Calculated properties

unsupported (010) nanosheet comprising 6 cationic layers of m-Hf0.5Zr0.5O2 (P21/c), alternating planes of hafnium and zirconium, uptake of 2 NH3 per 27 Å² cell on each face
functional: r2SCAN+rVV10
remark: not checked against measurements; sensitive to the arrangement of H
mean bond length of NH2 bound to 2 cations (at the face with the lower vacuum level): 2.25 Å
mean Bader charge of NH2 bound to 2 cations (at the face with the lower vacuum level): -0.61 e
mean bond length of NH3 bound to 1 cation (at the face with the lower vacuum level): 2.41 Å
mean Bader charge of NH3 bound to 1 cation (at the face with the lower vacuum level): 0.06 e
mean bond length of O bound to 2 cations (at the face with the lower vacuum level): 2.03 Å
mean Bader charge of O bound to 2 cations (at the face with the lower vacuum level): -1.28 e